First-principles data

With PBEsol ΔSCF on r2SCAN+rVV10 geometries, we obtain for a C atom (in C2H6In; bonded to 3 H and In; one of 2 alike) of the adsorbed product of the step O-H* + InMe3 → O-InMe2* + CH4 on hydroxylated monoclinic HfO₂ (1̄11) facet with 2.3 terminal OH and 2.3 μ-OH groups per nm² (coverage 0.76 per nm²) (remark: not checked against measurements; the product may have lower forms) a ΔE_B(C 1s) relative to gas-phase TMIn (C bound to 3 H and In) of -0.54 eV.
With r2SCAN ΔSCF on r2SCAN+rVV10 geometries, we obtain for a C atom (bonded to 3 H and Al; C-Al 1.96 Å) of intact adsorbed AlMe2Cl on low quartz SiO₂(101̄0) with 7.6 vicinal hydroxyls per nm² (coverage 0.76 per nm²) (remark: not checked against measurements) a ΔBE(C 1s) vs. C bonded to 3 H and Al in AlMe2Cl(g) of -0.96 eV, an initial-state effect on the C 1s BE shift relative to the C atom bonded to 3 H and Al in AlMe2Cl vapor of -0.18 eV and a ΔBE_final(C 1s) vs. gas-phase AlMe2Cl, C with 3 H and Al neighbours of -0.78 eV.